Simulation summary

r²SCAN gives ZnSiN2 (I-42d) a percent change of axes for 1 percent of volume (a) of 0.34 and a percent change of axes for 1 percent of volume (c) of 0.31.
r²SCAN gives LaNi4B (P6/mmm) a percent change of axes for 1 percent of volume (a) of 0.34 and a percent change of axes for 1 percent of volume (c) of 0.31.
r²SCAN gives Cu2La2CaO6 (I4/mmm) a percent change of axes for 1 percent of volume (a) of 0.29 and a percent change of axes for 1 percent of volume (c) of 0.42.
r2SCAN+U predicts that Fe3Si2O8 (P21/c) has a percent change of axes for 1 percent of volume (a) of 0.43, a percent change of axes for 1 percent of volume (b) of 0.29 and a percent change of axes for 1 percent of volume (c) of 0.27.